First-principles data

Formula & Symmetry & System & Theory & Remark & Result & expt. \\
\hline
(11$\bar{2}$0) CaMg$_{2}$AsSb surface & P3m1, no. 156 & film thickness 13.5 Å & DFT-LDA & - & conduction band minimum below the vacuum level 3.5 eV & - \\
RuNi3Cu2 & P3m1 & (11-20) surface, 5.1 Å film & DFT (PBEsol) & - & average DOS within approximately ±0.2 eV of the Fermi level 1.558 states/eV per atom; spin polarization near the Fermi level -47.26 %; highest spin magnetic moment among all atomic sites 0.744 Bohr magnetons & - \\
LaNi$_{3}$GaB & P$\bar{3}$1m, no. 162 & neutral B$_{Ni}$, 36-atom simulation cell, with respect to the elemental phases & HSE06 hybrid DFT & doubtful: it includes the strain energy of another functional's geometry & E$_{form}$ 2.3 eV & - \\
(001) CdSe surface & P4$_{2}$/mnm, no. 136 & film thickness 8.6 Å & DFT (PBEsol) & - & conduction band minimum below the vacuum level 4.3 eV & CdSe (hexagonal, P63mc): electron affinity 4.95 eV \\
ZnGaSnSb$_{3}$ & Imm2, no. 44 & neutral V$_{Sb}$ (next to 2 Sn and 2 Zn), 30-atom simulation cell, with respect to the elemental phases & r2SCAN meta-GGA & - & E$_{form}$ 1.2 eV & - \\
β-W & - & Na$_{W}$ (14-fold site), 1 of 32 replaced & DFT (PBEsol) & - & average DOS within approximately ±0.4 eV of the Fermi level 0.479 states/eV per atom & - \\
K$_{2}$MnSe$_{2}$ & Ibam, no. 72 & - & DFT-LDA & not the ground state & highest spin magnetic moment among all atomic sites 4.418 Bohr magnetons & - \\
ZrPdNiSn & F$\bar{4}$3m, no. 216 & - & r2SCAN+rVV10 & - & average DOS within approximately ±0.4 eV of the Fermi level 0.471 states/eV per atom & - \\